{"formula": "Hf3SnSe8", "sg": "No. 166", "xc": "BEEF-vdW", "mean density of states in a window of roughly ±0.4 eV centred on E_F [states/eV per atom]": 0.204}